| formula | symmetry | method | result |
|---|---|---|---|
| Au2ZnAl6 | Immm | r2SCAN | interband contribution to ε_2 at 0.5 eV 57; interband contribution to ε_2 at 0.75 eV 17; interband contribution to ε_2 at 1 eV 8.3; interband contribution to ε_2 at 1.25 eV 5.5; interband contribution to ε_2 at 1.5 eV 5.0; interband contribution to ε_2 at 2 eV 7.2 |
| Y-Sc-Ru compound YSc2Ru3 | P4/mmm, No. 123 | r2SCAN | interband contribution to ε_2 at 3 eV 11; interband contribution to ε_2 at 5 eV 11 |